DFT results

According to harmonic transition-state theory on optB88-vdW//rev-vdW-DF2, the SiH2I2* → SiH2I* + I* step on CoSi2(111) with Si termination and 3.4 EtCp per nm² preadsorbed (1.49 nm² cell) (remark: the same calculation in rev-vdW-DF2 missed its lab check on clean surfaces' barriers; the layer has a lower arrangement that the search missed; a lower path may have been missed; no saddle, and the path may rise further) has a log10 k_fwd (s⁻¹) at 200 °C of -8.3, a log10 k_fwd (s⁻¹) at 300 °C of -4.4, a log10 k_fwd (s⁻¹) at 400 °C of -1.6 and a base-10 logarithm of the reaction probability per incident gas molecule at 300 °C, if not blocked by the layer of -16.1.

At the r2SCAN on r2SCAN+rVV10 geometries level, a surface O atom (bonded to H and 2 La, and to Al of the adsorbate; 0.2 Å above the adsorbate-free surface's top heavy atom) beside the adsorbed product of the step O-AlMeCl* + H2O → O-AlCl(OH)* + CH4 (earlier: AlMe2Cl monomer binds at O-H and loses Me as CH4) on hexagonal La2O3(0001) hydroxylated to 10.0 OH groups/nm² (coverage 0.83 per nm²) (remark: one of several forms of this termination; the surface is metastable, as it has a lower form; the product may have lower forms; a little less sure, as it converged slowly) shows a Bader charge on core-ionised O, counting the hole's positive charge of -0.88 e.

According to r²SCAN, a TiC(210) slab (Fm-3m) (15.5 Å slab, with a stepped cut in a cell of 4.33 × 9.68 Å, on one of the slab's two faces, for the Ti atom 1.03 Å below the outermost atom) (remark: may depend on the slab's thickness) has a net Bader charge of 1.75 e and a minimum Ti-C distance of 2.066 Å.

According to PBEsol+SOC + Landauer transport, the F-doped Σ3 (112)[1-10] symmetric tilt grain boundary of fcc Ir (substituting for Ir, 1.38 solute atoms per nm²) (remark: the same calculation in r2SCAN missed its lab check on pure metals' clean boundaries; may not be converged) has a segregation-induced change in GB specific resistance of 0.056 fΩ m², a RA of 0.658 fΩ m², a mean reflection coefficient for electrons of 55.5 % and a G/A (Landauer) of 0.8447 ×10¹⁵ S/m².

According to harmonic transition-state theory on RPBE//rev-vdW-DF2, CH3CH2CH2CH3* → CH3CH2CH2CH2* + H* on Rh(100) has a log10 of the reverse rate constant in s⁻¹ at 300 °C, per site at unit coverages of 9.0 and a log10 of the reaction probability per gas-surface collision at 300 °C of -11.5.

At the r²SCAN level, Ti on Hf's site near the interface of monoclinic HfO2(001) on amorphous SiO2 (0.8 Å into the monoclinic HfO2 from interface 2, at a site bonded to 7 O) (remark: one site in one model; a lower electronic state wasn't relaxed; the same calculation in HSE06 missed its lab check) shows an effective Hubbard correlation energy U of the defect at charge -1 of 1.37 eV.

At the r2SCAN ΔSCF on r2SCAN+rVV10 geometries level, an O atom (bonded to C, and to Zr of the surface) of intact adsorbed dicobalt hexacarbonyl tert-butylacetylene on hydroxylated monoclinic ZrO2(-111) surface (4.5 bridging OH/nm²) (coverage 0.75 per nm²) (remark: not checked against measurements; at best metastable, as a reacted form is lower) shows an initial-state part of the O 1s shift (relative to O bonded to C in gaseous CCTBA) of 0.35 eV.

According to ωB97M-V//r2SCAN+rVV10, the reaction Cu* + Cl* + CH3CN(g) → Cu vacancy + CuCl(CH3CN)(g) at a top Cu atom (originally bonded to 3 Cl) on CuCl(110) (1.60 nm² cell) (remark: not checked against measurements; the whole slab distorted, so it may not be the real surface) has a ΔE_overall per atom removed of 1.07 eV.

According to r2SCAN on HSE06 geometries, a vanadium substitutional on Si adjacent to the F interstitial in 4H-SiC (4H polytype, charge -2, spin 1, on the hexagonal site of Si, about Cs symmetry, nucleus: Si with 4 C at 1.81 to 1.91 Å, 3.1 Å from the atom with the most spin, mean of 2 alike) (remark: the isotropic part lacks core polarization) has a ²⁹Si Fermi contact term of -11.9 MHz and a ²⁹Si anisotropic hyperfine parameter b (with A∥ = a + 2b) of -0.65 MHz.

At the r²SCAN level, a Sc substitutional on Mg adjacent to the H interstitial (Sc_Mg–H_i) in MgO (Fm-3m) (charge 0, C3v symmetry, local vibrational mode: the highest of 2) shows a KE(defect H)/KE(mode) of 0.98 and a tilt of the defect H atom's oscillation direction away from ⟨111⟩ of 0 degrees.

According to HSE06 on r2SCAN geometries, F-43m AlSb containing 5.4×10²⁰ cm⁻³ of O_Sb defects (3.12% of Sb sites) (periodic array of neutral dopants, at the undoped r2SCAN+rVV10 lattice, site symmetry 3m, no spin-orbit coupling) (remark: not checked against measurements) has a VBM energy of the doped crystal relative to the pristine VBM, after alignment at the host cores of -0.043 eV, a Bloch character retained by the valence band edge of 76 %, an atom-projected weight of O at the valence band edge EV of 0.6 %, a VBM spin splitting (minority − majority) of 0.027 eV, a doping-induced conduction band edge shift (aligned at the host cores) of 0.017 eV and a Bloch spectral weight of the CB edge of 81 %.

At the r²SCAN level, an O atom (of a hydroxyl; neighbours In at 2.25 Å (which has 6 O), In at 2.29 Å (6 O), In at 2.30 Å (6 O); H at 0.983 Å; 0.98 Å from the defect) at interstitial H (charge +1; as a hydroxyl; nearest metals Zn at 2.4 Å, In at 2.5 Å, In at 2.6 Å, In at 2.7 Å and Zn at 2.8 Å) in In-Zn-O in the amorphous phase (In:Zn at. ratio 2:1) (remark: such values missed their lab check; a learned potential made the glass) shows an oxygen-17 quadrupolar coupling C_Q of -5.15 MHz and an asymmetry parameter of the nuclear quadrupole interaction of 0.59.

According to r2SCAN+rVV10, a C atom (in C5H5Mg; bonded to H and 2 C; one of 2 alike) of the adsorbed product of the step N-H* + MgCp2 → N-Mg(C5H5)* + CpH on AlN(10-10) fully covered with Al-NH2 and N-H groups (one NH2 per top Al, one H per top N) (coverage 1.08 per nm²) (remark: the product may have lower forms) has a C–H bond length of 1.08 Å, a bonded C–C distance of 1.41 Å and a height z (z = 0 at the top heavy atom of the adsorbate-free surface) of 2.9 Å.

At the PBEsol on HSE06 geometries level, a W substitutional on In adjacent to an In-site vacancy (W_In–V_In) in bixbyite In2O3 (Ia-3) (charge +1, spin 1/2, on the In site with 6 O at a mean 2.18 Å and the In site with 6 O at a mean 2.19 Å, about C1 symmetry, nucleus: In with 6 O at 2.11 to 2.22 Å, 2.16 Å from the atom with the most spin) (remark: this charge is never the stable one; the isotropic part lacks core polarization) shows an A_iso(¹¹⁵In) of -131 MHz and a b(¹¹⁵In) (A∥ = a + 2b) of -1.61 MHz.

At the PBEsol ΔSCF on r2SCAN+rVV10 geometries level, a surface Al atom (bonded to 7 Al, and to N and O of the adsorbate; 0.3 Å above the adsorbate-free surface's top heavy atom) beside reacted NO (split into N (on Al) and O (on Al)) on bare Al(111) surface (coverage 0.91 per nm²) (remark: its lab check passed, but had no case like this; other products may be lower) shows an EB(Al 2p3/2) (EF = 0, calibrated to one experimental line) of 73.15 eV and an EB(Al 2p3/2) − EB(substrate Al 2p3/2) of 0.51 eV.

At the r2SCAN+rVV10 level, the reaction Al-O + CH3OH → Al-OCH3 + H-O of one molecule with one Al-O bond in LaAlO3 (amorphous) (at one 1.78 Å bond picked for a low transition state and for a low product, with the attacked Al bonded to 4 O, and the leaving O to 3 Al and 1 La at angles of 91°, 92° and 175° to the bond, in the product) (remark: a learned potential made the glass; other bonds change too; the attacked bond doesn't fully break) shows a partial charge of the attacked aluminum from Bader analysis of 2.50 e, a Bader charge of the leaving oxygen of -1.49 e, an atoms-in-molecules (AIM) net charge of the molecule's oxygen of -1.35 e and a Bader charge on the transferred H atom of 0.62 e.

At the DD-r2SCAN level, a Cl substitutional on O adjacent to a Zn substitutional on Al (Cl_O–Zn_Al) in alpha-Al2O3 (in its lowest form at each charge) (remark: not checked against measurements) shows a lowest eigenvalue of the elastic dipole tensor in charge state 0 (positive for lattice expansion) of 19.1 eV, a second-largest principal component of the elastic dipole tensor for charge state 0 (positive if the defect expands the lattice) of 27.2 eV and a largest principal value of the elastic dipole tensor in charge state 0 (positive for lattice expansion) of 35.7 eV.

At the optB88-vdW//rev-vdW-DF2 level, Ni(CO)4* → Ni(CO)3* + CO* on Ni-terminated δ-Ni2Si(100) (lattice parameters b < a < c) (remark: the same calculation in rev-vdW-DF2 missed its lab check; it probably has a faster way to split; no saddle, as the path falls straight to the products) shows a maximum energy along the proposed reaction path, relative to the adsorbed reactant of 0.21 eV and a peak energy of the proposed reaction pathway with respect to the gaseous reactant of -1.88 eV.

According to r2SCAN + one-dimensional multiphonon theory with HSE06 coupling, a C substitutional on O (C_O) in HfO2 (Pca21) (on the O site with 4 Hf neighbours at a mean 2.18 Å, net spin 0 μB at charge +4 and 1 μB at charge +3, in a metastable form at charge +4) (remark: it has rearranged away from the named sites; the repulsion is overstated; depends on where the coupling is taken; such values missed their lab check badly, and real capture can be far faster) has a direct MPE hole capture cross section at room temperature (initial charge +3) of 5.2e-19 cm².

According to PBE0-D3(BJ)/SMD//B3LYP-D4, aqueous Zr–N bond cleavage by H2O in Zr(OH)3-NHZr(OH)3 (oxidized Zr nitride surface cluster) (3 further explicit waters, in pure water, hydrolysis) (remark: this method missed its lab check; the change with temperature is unreliable; rough, as its top isn't a saddle; the metal has fewer neighbors than in many solids, so may react far more easily than its film; the metal may hold too few waters; ωB97M-V's barriers on metals are below measured ones; forms with a further bridge, which can be much lower, were left out) has a log10 of the reaction rate per bond in 1/s from the Eyring equation for pure water at 80 °C of 6.0 and a log10 of the reaction rate per bond in 1/s from the Eyring equation for pure water at 160 °C of 7.1.

According to DD-r2SCAN + one-dimensional multiphonon theory with HSE06 coupling, a Cu substitutional on Sn (Cu_Sn) in rutile SnO2 (net spin 3 μB at charge 0 and 2 μB at charge -1) (remark: the spin is unsure; the carrier changes its orbital on the way; from an extrapolated curve; near or past the s-wave limit, so it only shows fast capture; such values missed their lab check badly, and real capture can be far faster) has a direct MPE hole capture cross section at room temperature (initial charge -1) of 9.4e-13 cm².

At the PBE0-D3(BJ)//ωB97X-D3(BJ) level, the reactant complex of the gas-phase protolysis Al(CH3O)2Cl + CH3OH → Al(CH3O)3 + HCl (singlet) (remark: not checked against measurements) shows a H − H(separated reactants) at 298 K of -108.1 kJ mol⁻¹.

At the harmonic transition-state theory on rev-vdW-DF2 level, the reaction Ti(CH3)CpCl2* → TiCpCl2* + CH3* on Al-terminated Al3Ti(110) (remark: this method missed its lab check on barriers) shows a log10 k_fwd (s⁻¹) at 200 °C of 6.9, a log10 k_fwd (s⁻¹) at 300 °C of 8.2 and a log10 of the reverse rate constant in s⁻¹ at 300 °C, per site at unit coverages of 1.6.

According to HSE06 on r2SCAN geometries, an O atom (bonded to 3 Ga; 2.92 Å from the defect) at an O vacancy (charge 0; the missing O was bonded to 3 Ga; nearest metals Ga at 1.5 Å, Ga at 1.8 Å, Ga at 2.4 Å, Ga at 2.9 Å and In at 3.6 Å) in In-Ga-O in the amorphous phase (In:Ga at. ratio 1:5) (remark: such values missed their lab check; a learned potential made the glass) has an oxygen-17 quadrupolar coupling C_Q of 5.29 MHz.